When WRb₂I₂Br₄ (I4/mmm, #139) is calculated with r²SCAN+U+rVV10, the E_f is -1.15 eV atom⁻¹.
We ran r2SCAN meta-GGA on CuBi₂KS₄ (Cmc2₁, #36) and found that its E_f is -0.65 eV atom⁻¹.
When Ga₄Au₂Sr₃ (C2/m, #12) is calculated with r2SCAN meta-GGA, the E_f is -0.66 eV atom⁻¹.
When In₂RuSc (Cmcm, #63) is calculated with r2SCAN meta-GGA, the E_f is -0.38 eV atom⁻¹.
When MgSiS₃ (P2₁/m, #11) is calculated with r²SCAN+rVV10, the E_f is -1.06 eV atom⁻¹.
We ran r2SCAN meta-GGA on ordered YMg₀.₅Zn₁.₅Pt₂ (P-4m2, #115) and found that its E_f is -0.88 eV atom⁻¹.
When AcScB₂O₆ (R-3, #148) is calculated with r2SCAN meta-GGA, the E_f is -3.31 eV atom⁻¹.
When Rb2Pb2Te2S (C2/m) is calculated with r²SCAN+rVV10, the E_f is -0.79 eV atom⁻¹.